First-principles data

* ZrWC2(11-20) slab in P-6m2, 6.1 Å thick layer: PBEsol surface energy 2.7 J/m²
* AlGa3N4 in P-43m: PBEsol+D3(BJ)-ATM highest zone-centre vibration of the computed cell 703.5 cm⁻¹, energy of mixing from AlN and GaN in the F-43m structure 1.256 meV/atom
* SC16 aluminum arsenide: PBE0 calculated widest gap near the Fermi level 1.617 eV, calculated gap between filled and empty levels 1.617 eV [experiment: AlAs (zinc blende, F-43m): band gap 2.15 eV (300 K, indirect)]
* GeSi3(100) slab in C2/m, d_slab = 6.3 Å, hydrogen termination: AM05 calculated smallest direct gap 1.398 eV
* dhcp lanthanum(0001) slab in P6_3/mmc, 9.1 Å thick layer: PBE surface energy 0.7 J/m²
* Ni2CdO4 in I41/a: r2SCAN net magnetic moment 0.3 μB per atom
* niobium diselenide, As_{Se} in a sheet, x_As = 5.56%: PBEsol (remark: doubtful: the cells may differ in a second way, such as a distortion that only some of them made, so their differences needn't come from the stated change) work function 5.5 eV
* Si3C5 in P-43m: PBEsol shear modulus (Hill average) 218.9 GPa, Young's modulus (Hill average) 508.2 GPa, Poisson's ratio (Hill average) 0.161, Vickers hardness (empirical estimate) 33.06 GPa, longitudinal speed of sound in a polycrystal 12.85 km/s, transverse speed of sound in a polycrystal 8.171 km/s
* β-MoGe2 in I4/mmm, (001) surface, 12.3 Å film: PBE+rVV10L work function 4.4 eV
* titanium, (111) thin film, about 14 Å thick, with molybdenum in place of the outermost titanium: PBE work function 4.8 eV
* Ge3C in P-6m2, V_{C}[0], simulation box of 32 atoms: PBEsol density of states within about 0.4 eV of the Fermi level 0.197 states/eV per atom
* In2TeSe in P3m1: r2SCAN+D3(BJ) volume 33 Å³ per atom
* CoPtGeSi(010) slab in Pmc2_1, 18.1 Å thick layer: r2SCAN mean distance to the nearest neighbour 2.303 Å, distance between the film's outermost nuclei 16.66 Å, shortest distance between two atoms 2.252 Å
* MoSSe, P_{S} in a sheet, biaxially strained in plane by +1%, doped at 1 in 12: PBEsol (remark: doubtful) electron affinity 5.0 eV
* alpha-quartz germania in P3_121, Br_{O}, 1 out of 18: MACE-MPA-0 (machine-learned potential) substitution energy 3.1 eV
* SrCdGeTe4 in P-42m, (100) surface, 4.2 Å film: PBEsol+D3 (remark: doubtful: it includes the strain energy of another functional's geometry) surface energy 0.4 J/m²